DFT results

Within HSE06@PBE, a (11-20) slab of LiInAsCl (space group No. 160) (4.2 Å film) is found to have a calculated minimum direct band gap of 2.964 eV. A (010) slab of Cd2HgS2Se (space group No. 8) (4.1 Å film) was studied in DFT-PBE, where its calculated minimum direct band gap equals 2.034 eV.